Calculated properties

HgTe4Zn3 (Cm, #8); DFT (PBEsol); cell volume per atom 29.5 Å3/atom
zinc-blende AlP; r²SCAN+D3(BJ); cell volume per atom 20.2 Å3/atom